Tc₂Ca [#194] by r²SCAN → formation energy 0.23 eV per atom